Within DFT-PBEsol, a (0 0 1)-oriented tetragonal Mo$_2$V surface [#139] (t$_{film}$ = 18.4 Å) is found to have a WF of 4.09 eV.
A (11-20) film of LaYO2 (about 13 Å thick (on the ordered crystal's own axes), with Sc for the outermost La) was studied in HSE12+SOC (remark: doubtful: this k-mesh is coarse for a metal), where its WF equals 2.36 eV.